rhombohedral Ga2NiY (R-3m, No. 166) | PET-OMat-S (machine-learned potential) | lowest optical phonon at the zone centre (negative if imaginary): 107.9 cm⁻¹
monoclinic GaIn3N2As2 (Cm, No. 8), +1% biaxial strain parallel to (010), zero out-of-plane strain | DFT-PBEsol | energy relative to the unstrained cell: 2.538 meV/atom | mean in-plane stress, positive in tension: 2.023 GPa
In3AlP2Sb2 (Pmm2) | SOGGA (remark: without LO-TO splitting) | highest zone-center phonon: 354 cm⁻¹
trigonal SnHfS4 (P3m1, No. 156), +4.5% strain applied along the [1-100] axis | HSE06+D3 | lattice constant a: 3.749 Å | lattice constant c: 12.04 Å | density: 4.952 g/cm³ | mean distance to the nearest neighbour: 2.541 Å | shortest distance from S to its first shell of neighbours: 2.536 Å | longest distance from S to its first shell of neighbours: 2.622 Å
tetragonal Cd4ScZr3 (I4mm, No. 107) | OFR2 | formation energy: -0.2 eV per atom
tetragonal Rh2NbMg (P4/mmm, No. 123) | TM | formation energy: -0.5 eV per atom
monoclinic Ru4V7Nb (Cm, No. 8) | DFT-r2SCAN | formation energy: -0.3 eV per atom
Hf6ZnAg5 (Cmm2) | DFT-HSE06 | formation energy: -0.1 eV per atom
orthorhombic MgRb2CsBr5 (Immm, No. 71), -1.5% biaxial strain parallel to (100) | r2SCAN+D3(BJ) (remark: without LO-TO splitting) | highest zone-center phonon: 229 cm⁻¹
BaCa4Cd (P4/mmm), -3% biaxial strain in the (001) plane | HSEsol | volume: 40 Å³ per atom
tetragonal SrBaNa2As2 (P-4m2, No. 115) | DFT-PBEsol (remark: without LO-TO splitting) | highest zone-center phonon: 175 cm⁻¹
monoclinic ZnAg2SiSSe3 (Cm, No. 8), -0.8% biaxial strain parallel to (100) | DFT-PBEsol (remark: without LO-TO splitting) | highest zone-center phonon: 463 cm⁻¹
Nb5In (P-62m), on the lattice of Zr5In | optB86b-vdW | density of states within about 0.2 eV of the Fermi level: 1.495 states/eV per atom
cubic SnAgCa2 (Fm-3m, No. 225) | OFR2 | density of states within about 0.2 eV of the Fermi level: 0.415 states/eV per atom | mean Fermi velocity: 5.769 10⁵ m/s
hexagonal SnAgHf (P63mc, No. 186) | DFT-r2SCAN (remark: doubtful) | Drude plasma energy (along c): 4.701 eV
triclinic Ga2RbKF6 (P1, No. 1) | DFT-PBEsol | formation energy: -2.6 eV per atom